Calculated properties

At the PBE level, ordered Mg₀.₂₅Cd₀.₅Hg₀.₂₅Te (Amm2) shows a cell parameter a of 4.676 Å, a unit cell dimension b of 9.322 Å, a c of 13.19 Å, a ρ_calc of 5.545 g/cm^3 and a mean nearest-neighbour distance of 2.847 Å. At the PBEsol level, Zn₃CdSO₃ (Pm) (+1.5% biaxial strain in the (001) plane) shows a cell parameter a of 5.555 Å, a unit cell dimension b of 3.516 Å, a c of 6.127 Å, a ρ_calc of 5.396 g/cm^3, a mean nearest-neighbour distance of 2.032 Å and a shortest Cd–neighbor distance in the first coordination shell of 2.171 Å.